Simulation summary

At the r2SCAN meta-GGA level, Sc2HfIn (P4/mmm) shows a formation enthalpy of -0.28 eV/atom. At the MS0 level, AgAlCo2 (P4/mmm) (remark: doubtful: it includes the strain energy of another functional's geometry) shows a formation enthalpy of -0.16 eV/atom. At the DFT (PBEsol) level, BaGePdRuSi (C222) ((1,1) superlattice) shows a formation enthalpy of -0.64 eV/atom. At the PET-MAD-S 1.6 (machine-learned potential) level, AuCuGa4In2La2 (Pmm2) ((2,2) superlattice) shows a formation enthalpy of -0.62 eV/atom. At the r2SCAN+D3(BJ) level, 1T-germanium(IV) sulfide (P-3m1) shows a formation enthalpy of -0.36 eV/atom. As measured, GeS2 (phase not stated) has a formation enthalpy of -125.4 kJ/mol (298 K). According to HSE06 hybrid DFT, GeSiY (P6/mmm) ((1,1) superlattice) has a formation enthalpy of -0.51 eV/atom. According to r2SCAN+D3(BJ), NaSbSr (F-43m) has a formation enthalpy of -0.98 eV/atom. According to DFT-LDA, Ti2AgAu (P2/m) (2 + 2 superlattice) (remark: doubtful: it includes the strain energy of another functional's geometry) has a formation enthalpy of -0.15 eV/atom. At the r2SCAN meta-GGA level, Au8CuAgIn2 (Pmmm) (1 + 1 superlattice) shows a formation enthalpy of -0.08 eV/atom. According to BEEF-vdW, MnNb2Zr (P4/mmm) has a formation enthalpy of 0.02 eV/atom. According to vdW-DF3-opt1, SrAgBiSe3 (P21/m) (remark: doubtful: it includes the strain energy of another functional's geometry) has a formation enthalpy of -0.88 eV/atom. According to SevenNet-l3i5 (machine-learned potential), AgAl2LaPdPt (P2/c) ((2,2) superlattice) has a formation enthalpy of -0.81 eV/atom.